{"formula": "Ta3Nb5C8", "sg": "P3m1", "xc": "PET-OMat-S (machine-learned potential)", "remark": "without LO-TO splitting", "highest Γ-point phonon frequency [cm⁻¹]": 658}
{"formula": "TiTe2", "case": "sheet", "xc": "PBE", "remark": "without LO-TO splitting", "highest Γ-point phonon frequency [cm⁻¹]": 262}
{"formula": "hcp Cu", "xc": "PBE", "remark": "without LO-TO splitting", "highest Γ-point phonon frequency [cm⁻¹]": 261}
{"formula": "trigonal CdHgSSe", "sg": "P3m1, #156", "xc": "optB88-vdW", "remark": "without LO-TO splitting", "highest Γ-point phonon frequency [cm⁻¹]": 242}
{"formula": "trigonal TaNbMo2Co8", "sg": "P3m1, #156", "xc": "MACE-MPA-0 (machine-learned potential)", "remark": "without LO-TO splitting", "highest Γ-point phonon frequency [cm⁻¹]": 327}
{"formula": "hcp Pd", "sg": "P63/mmc", "xc": "PET-MAD-S 1.6 (machine-learned potential)", "remark": "without LO-TO splitting", "highest Γ-point phonon frequency [cm⁻¹]": 216}
{"formula": "Mn4Ga3Al", "sg": "Pmmm", "xc": "MACE-MPA-0 (machine-learned potential)", "remark": "without LO-TO splitting", "highest Γ-point phonon frequency [cm⁻¹]": 277}
{"formula": "tetragonal Co2Fe2Ni", "sg": "I4mm, #107", "xc": "MEAM (force field)", "remark": "without LO-TO splitting", "highest Γ-point phonon frequency [cm⁻¹]": 276}